Formula & Space group & Case & experiment & Method & Result \\
\hline
Ba$_3$AlAs$_3$ & Cmce & at 600 K & - & r2SCAN+rVV10 & lattice contribution to the thermal conductivity 0.63 W/(m K); k$_L$ (no isotope scattering) 0.63 W/(m K); phonon thermal conductivity for a grain size of 100 nm 0.54 W/(m K); lattice thermal diffusivity 0.50 mm²/s; volumetric heat capacity at constant volume 1.26 MJ/(m³ K); heat-capacity-weighted mean anharmonic linewidth relative to frequency (%) 5.2 \\
YInSe$_3$ & R3m & at 300 K & - & r2SCAN+rVV10 & frequency below which phonons contribute 50% of κ$_L$ in 100 nm grains 52 cm^-1; frequency below which phonons contribute 90% of κ$_L$ in 100 nm grains 84 cm^-1 \\
Ba$_4$PdP$_2$ & I$\bar{4}$2d & - & - & r²SCAN & n$_o$ 3.107; refractive index for light polarized along the c axis 3.739 \\
ordered CdTe$_{0.75}$Se$_{0.25}$ & P$\bar{4}$3m & - & - & r²SCAN & per-axis u$_{rms}$ of Se at T = 0 K 4.6 pm; per-axis u$_{rms}$ of Se at T = 300 K 12.3 pm; per-axis u$_{rms}$ of Cd at T = 0 K 4.7 pm; per-axis u$_{rms}$ of Cd at T = 300 K 14.4 pm; per-axis u$_{rms}$ of Te at T = 0 K 4.2 pm; per-axis u$_{rms}$ of Te at T = 300 K 12.5 pm \\
HgAu$_2$F$_8$ & P4/mcc & - & - & r²SCAN & ω$_{LO}$,max 625 cm^-1 \\
Ge$_3$O$_4$ & Pbam & at 300 K & - & r²SCAN & third-order anharmonic force in classically sampled thermal configurations as a percent of the harmonic force 15; four-phonon scattering as a percentage of all scattering of heat-carrying phonons 4; Wigner coherence term as a percentage of total κ$_L$ 3 \\
Ca$_4$PdO$_6$ & R$\bar{3}$c & at 300 K & - & r²SCAN & lattice contribution to the thermal conductivity 4.1 W/(m K); k$_L$ (no isotope scattering) 4.1 W/(m K); phonon thermal conductivity for a grain size of 100 nm 3.4 W/(m K); lattice thermal diffusivity 1.5 mm²/s; volumetric heat capacity at constant volume 2.66 MJ/(m³ K); heat-capacity-weighted mean anharmonic linewidth relative to frequency (%) 2.1 \\
La$_4$N$_2$Se$_2$S & C2/m & electrons & - & HSE06+SOC & S at carrier concentration 1e+18 cm⁻³ and T = 600 K -630 uV/K; S at carrier concentration 1e+19 cm⁻³ and T = 600 K -432 uV/K; S at carrier concentration 1e+20 cm⁻³ and T = 600 K -235 uV/K; S at carrier concentration 1e+21 cm⁻³ and T = 600 K -64 uV/K \\
La2ScRhO6 & P21/c & - & - & r²SCAN & Frohlich constant for electrons 2.34; electron polaron binding energy 143 meV; average ħω_LO 59 meV \\
GaAlTe2 & P-6m2 & at 600 K & - & r2SCAN+rVV10 & frequency below which phonons contribute 50% of κ$_L$ in 100 nm grains 56 cm^-1; frequency below which phonons contribute 90% of κ$_L$ in 100 nm grains 87 cm^-1 \\
ZnSe & R3m & - & ZnSe (zincblende, F-43m): formation enthalpy = -163.2 kJ/mol (300 K) & r²SCAN & formation energy -0.85 eV/atom \\
ZnSnAs$_2$ & R3m & - & - & HSE06+SOC & Seebeck coefficient S (undoped, DOS scattering, 300 K) -132 uV/K; Seebeck coefficient S (undoped, DOS scattering, 600 K) -120 uV/K; Seebeck coefficient S (undoped, DOS scattering, 900 K) -91 uV/K \\